Zn₃PtLa₃ (space group Imm2)
functional: r²SCAN
volume-specific absorption cross-section σ_abs/V of a small sphere in H₂O (400–700 nm): 26 μm²/μm³
volume-specific absorption cross-section σ_abs/V of a small sphere in H₂O (700–1350 nm): 4.8 μm²/μm³

Ga₃Pt₅La₂ (space group Ibam)
functional: r²SCAN
volume-specific absorption cross-section σ_abs/V of a small sphere in H₂O (400–700 nm): 19 μm²/μm³
volume-specific absorption cross-section σ_abs/V of a small sphere in H₂O (700–1350 nm): 5.4 μm²/μm³

Y2Fe3Ir (space group P63/mmc)
functional: r²SCAN
volume-specific absorption cross-section σ_abs/V of a small sphere in H₂O (400–700 nm): 15 μm²/μm³
volume-specific absorption cross-section σ_abs/V of a small sphere in H₂O (700–1350 nm): 4.5 μm²/μm³

Ru₃Ta₅ (space group Cmmm)
functional: r²SCAN
volume-specific absorption cross-section σ_abs/V of a small sphere in H₂O (400–700 nm): 8.7 μm²/μm³
volume-specific absorption cross-section σ_abs/V of a small sphere in H₂O (700–1350 nm): 2.9 μm²/μm³

Pd₂Rh₂Ni (space group P3̄m1)
functional: r²SCAN
volume-specific absorption cross-section σ_abs/V of a small sphere in H₂O (400–700 nm): 10 μm²/μm³
volume-specific absorption cross-section σ_abs/V of a small sphere in H₂O (700–1350 nm): 2.8 μm²/μm³

SnNi₂Ca (space group R3̄m)
functional: r²SCAN
volume-specific absorption cross-section σ_abs/V of a small sphere in H₂O (400–700 nm): 26 μm²/μm³
volume-specific absorption cross-section σ_abs/V of a small sphere in H₂O (700–1350 nm): 8.3 μm²/μm³

SnGa₈Zn₂ (space group Cmmm)
functional: r²SCAN
volume-specific absorption cross-section σ_abs/V of a small sphere in H₂O (400–700 nm): 8.3 μm²/μm³
volume-specific absorption cross-section σ_abs/V of a small sphere in H₂O (700–1350 nm): 2.0 μm²/μm³

MgPtCuZn (space group F-43m)
functional: r²SCAN
volume-specific absorption cross-section σ_abs/V of a small sphere in H₂O (400–700 nm): 30 μm²/μm³
volume-specific absorption cross-section σ_abs/V of a small sphere in H₂O (700–1350 nm): 1.2 μm²/μm³

Ga₂ZnAgY (space group I4̄m2)
functional: r²SCAN
volume-specific absorption cross-section σ_abs/V of a small sphere in H₂O (400–700 nm): 18 μm²/μm³
volume-specific absorption cross-section σ_abs/V of a small sphere in H₂O (700–1350 nm): 6.5 μm²/μm³

RhPtTe₆ (space group R3̄)
functional: r2SCAN+rVV10
volume-specific absorption cross-section σ_abs/V of a small sphere in H₂O (400–700 nm): 11 μm²/μm³
volume-specific absorption cross-section σ_abs/V of a small sphere in H₂O (700–1350 nm): 3.3 μm²/μm³

CoNdSi₂ (space group Cmcm)
functional: r²SCAN
volume-specific absorption cross-section σ_abs/V of a small sphere in H₂O (400–700 nm): 15 μm²/μm³
volume-specific absorption cross-section σ_abs/V of a small sphere in H₂O (700–1350 nm): 8.3 μm²/μm³

GaNb₅Ta₂ (space group I4/mmm)
functional: r²SCAN
volume-specific absorption cross-section σ_abs/V of a small sphere in H₂O (400–700 nm): 14 μm²/μm³
volume-specific absorption cross-section σ_abs/V of a small sphere in H₂O (700–1350 nm): 3.2 μm²/μm³